hybrid DFT (HSE06) run on RbLi₂InCl₆(112̄0) (R3̄, No. 148), t_film = 9.6 Å finished: electron affinity χ = 3.5 eV
DFT-PBEsol run on PdSeO₃, P_O (3-fold site) in a sheet, 1 of 18 replaced (remark: doubtful) finished: electron affinity χ = 4.4 eV
vdW-DF2 run on CaV₃O₈(110) (C2/m, No. 12), t_film = 14.0 Å finished: electron affinity χ = 5.2 eV
DFT (LDA) run on hexagonal K₃Bi(0001) (P6₃/mmc, No. 194), t_film = 10.9 Å finished: electron affinity χ = 1.5 eV
hybrid DFT (HSE06) run on NaLiSeO₄(100) (I4̄, No. 82), t_film = 7.9 Å finished: electron affinity χ = 2.8 eV
hybrid DFT (HSE06) run on ordered Ge₀.₂₅Si₀.₇₅(100) (Pmmn, No. 59), 11.7-Å-thick slab passivated with hydrogen finished: electron affinity χ = 3.4 eV
hybrid DFT (HSE06) run on Rb₂TeO₂F₄, (110) film, ~10 Å thick ({10-10} of the parent hexagonal lattice), outermost Rb replaced by K finished: electron affinity χ = 2.5 eV
TASK run on SrBiO₃(112̄0) (R3̄, No. 148), t_film = 12.2 Å finished: electron affinity χ = 3.2 eV
DFT-PBEsol run on InGaSTe, neutral Te-on-S antisite in a sheet, 36-atom cell (remark: doubtful) finished: electron affinity χ = 4.3 eV
DFT (r2SCAN) run on Pb₄CdTe₅(100) (C2/m, No. 12), t_film = 11.6 Å finished: electron affinity χ = 4.0 eV
DFT (r2SCAN) run on ordered ScSBr₀.₅I₀.₅, sheet (remark: doubtful) finished: electron affinity χ = 4.3 eV
HISS run on K₂TeBr₄I₂(001) (C2/m, No. 12), t_film = 12.9 Å finished: electron affinity χ = 3.7 eV
DFT (r2SCAN) run on SnGe₂Se₂Te(110) (Cmc2₁, No. 36), t_film = 11.4 Å finished: electron affinity χ = 3.6 eV
r2SCAN+SOC run on InGaTe₃(010) (Cc, No. 9), t_film = 19.2 Å finished: electron affinity χ = 4.2 eV
r2SCAN+rVV10 run on FeRhS₄(001) (P2₁/c, No. 14), t_film = 11.0 Å finished: electron affinity χ = 4.8 eV
hybrid DFT (HSE06) run on Sc2InAlN4 (P4/mmm), (110) surface, 11.1 Å film finished: electron affinity χ = 2.9 eV